HSE06 gives Sc on Y's site in cubic Y2O3 (Ia-3) (charge +1, spin 1/2, on the Y site with 6 O at a mean 2.28 Å, about C1 symmetry, nucleus: Sc with 6 O at 2.07 to 2.29 Å, part of the defect, 2.29 Å from the atom with the most spin) (remark: transition-metal guests' couplings missed their lab check) a smallest-magnitude principal value of the ⁴⁵Sc hyperfine tensor of -10.6 MHz, a ⁴⁵Sc A-tensor principal component of intermediate magnitude of -11.1 MHz, a largest-magnitude principal ⁴⁵Sc HFCC of -11.6 MHz and a core-polarization contribution to the ⁴⁵Sc isotropic hyperfine coupling constant of 1.32 MHz.